Calculated properties

Compound; Case; Method; Remark; Result
wet-etch step in which aqueous F⁻ breaks the Si-O bond of the SiO2 cluster model Si(OSiH3)2F-OSiH3; 3 further explicit waters, etchant at 1 mol/L, associative path; ωB97M-V/SMD//B3LYP-D4; this method missed its lab check; "ΔG‡ at 25 °C (maximum rise in G from the reactants or any prior minimum) 76.6 kJ mol⁻¹; log₁₀(k_TST/s⁻¹) per bond (25 °C, [etchant] = 1 M) -0.6; dilute-limit log k at 25 °C (k = second-order Eyring rate constant per bond in M⁻¹ s⁻¹) -0.6"
amorphous InGaZnO4; "O atom (bonded to 2 In and 1 Ga; 3.16 Å from the defect) at an O vacancy holding two H (charge +2; as one H on metal and a hydroxyl; the missing O was bonded to 1 In, 1 Ga and 1 Zn; nearest metals Zn at 1.9 Å, Ga at 2.0 Å, In at 2.5 Å, Ga at 2.7 Å and Ga at 3.1 Å)"; r2SCAN; "not checked against measurements; a learned potential made the glass; without the cell's charged background, about 0.2 eV higher per unit of positive charge; with the core hole its sign may differ"; "O 1s BE shift (initial state only) vs. mean O BE of the defect-free film 0.06 eV; O 1s binding energy shift in the initial-state approximation, relative to the same atom without the defect 0.12 eV"
amorphous In-Ga-Zn oxide (In:Ga:Zn = 5:1:6); O atom (bonded to 2 In and 2 Zn at 1.90 to 2.21 Å), defect-free, quenched sample 4; r2SCAN with semicore states; "such values missed their lab check; a learned potential made the glass"; C_Q(¹⁷O) 1.18 MHz
am-Al2O3 with a surface OH concentration of 7.2 per nm²; Si atom (bonded to H and 3 Cl, and to O of the surface) of intact adsorbed SiHCl3, coverage 0.90 per nm²; HSE06 ΔSCF on r2SCAN+rVV10 geometries; "not checked against measurements; one small patch, and a learned potential made the glass; the surface is metastable, as it has a lower form; at best metastable, as a reacted form is lower; a bond of the surface opens"; Si 2p3/2 XPS chemical shift with respect to Si bound to H and 3 Cl in gas-phase SiHCl3 -1.45 eV
the reaction MoBr4(g) + 2 HCOOH(g) → Mo(s) + 2 CO2(g) + 4 HBr(g); -; rev-vdW-DF2; this method missed its lab check, putting depositions too far uphill; "reaction energy (electronic) 0.85 eV; reaction free energy at 200 °C with each gas at 1 bar -1.22 eV; reaction free energy at 300 °C with each gas at 1 bar -1.57 eV; reaction free energy at 400 °C with each gas at 1 bar -1.91 eV"
fluorinated wurtzite ZnO(10-10), with 11.9 F per nm²; Cl atom (bonded to 2 Zn of the surface) of reacted HfCl4 (split into Cl3Hf (on F, O and Zn) and Cl (on Zn)), coverage 0.75 per nm²; r2SCAN ΔSCF on r2SCAN+rVV10 geometries; "its lab check passed, but had no case like this; the surface is metastable, as it has a lower form; other products may be lower"; Cl 2p3/2 XPS binding energy referred to the vacuum level of the surface before adsorption and calibrated to a single measured peak 205.52 eV
gas-phase ion-pair formation e⁻ + Sn(OH)(acac) → Sn(OH)⁺ + acac⁻ + e⁻; acac: acetylacetonato; B2GP-PLYP-D3(BJ)//ωB97X-D3(BJ); not checked against measurements; thermodynamic energy threshold E_thr at 0 K 7.91 eV
Mg/O co-substituted wurtzite Al0.67Sc0.33N (2.08% of cation sites Mg, 2.08% of anion sites O); stress-free, one quasi-random Al31Sc16MgN47O cell; HSE06; this method missed its lab check; computed electronic band gap (counting any defect levels) 4.7 eV